Crystal, System, Theory, Remark, Result
thermal ALD of Mo on Mo(110) using MoF6 and Si2H6, "doses: 10 Pa for 2 s then 100 Pa for 10 s, with 5 s purges", a mean-field microkinetic model on optB88-vdW//rev-vdW-DF2 (worse than guessing on published processes), this model missed its lab check; some by-products' volatility is assumed, "lowest deposition temperature within the ALD window, scanned from 50 to 400 °C 75 °C; upper bound of the ALD temperature window, 50–400 °C scan 400 °C"
thermal Ru ALD on Ru(0001) with Ru(cod)(CO)3 as the precursor and then O3 as the co-reactant, "doses: 10 Pa for 2 s then 100 Pa for 10 s, with 5 s purges, cod: 1,5-cyclooctadiene", a mean-field microkinetic model on r2SCAN+rVV10//rev-vdW-DF2 (worse than guessing on published processes), "this model missed its lab check; the model has no sink for the precursor's carbon, so any that stays limits growth; near this end, the cycles swing, perhaps falsely, and their mean is taken", "lowest deposition temperature within the ALD window, scanned from 50 to 400 °C 325 °C"
"thermal ALD of Rh on Rh(211) from Rh(CH2CHCH2)3, then O2, then H2", "doses: 10 Pa for 2 s then 100 Pa for 10 s then 100 Pa for 10 s, with 5 s purges", a mean-field microkinetic model on RPBE//rev-vdW-DF2 (worse than guessing on published processes), "this model missed its lab check; every site acts as a step edge in the model; the precursor already loosens a ligand as it lands; the model has no sink for the precursor's carbon, so any that stays limits growth; saturation is unsure, as dense layers rebuild the surface", "lowest deposition temperature within the ALD window, scanned from 50 to 400 °C 175 °C"
thermal atomic layer deposition of Ir by sequential exposure of Ir(211) to (η⁵-C₅H₅)Ir(η⁴-C₄H₆) and H2O, "doses: 10 Pa for 2 s then 100 Pa for 10 s, with 5 s purges", a mean-field microkinetic model on optB88-vdW//rev-vdW-DF2 (worse than guessing on published processes), "this model missed its lab check; every site acts as a step edge in the model; the precursor already loosens a ligand as it lands; the model has no sink for the precursor's carbon, so any that stays limits growth", "lowest deposition temperature within the ALD window, scanned from 50 to 400 °C 300 °C"